DFT results

- amorphous InGaZnO4, Zn atom (bonded to 4 O; 3.22 Å from the defect) at interstitial H (charge -1; as H on metal; nearest metals Zn at 1.6 Å, Ga at 1.7 Å, Zn at 3.0 Å, Zn at 3.2 Å and Ga at 3.3 Å): DFT (r2SCAN) (remark: such values missed their lab check; a learned potential made the glass; usually not the lowest form at this charge) ⁶⁷Zn quadrupole coupling constant (C_Q) 24.1 MHz, asymmetry η_Q of the quadrupole coupling tensor 0.35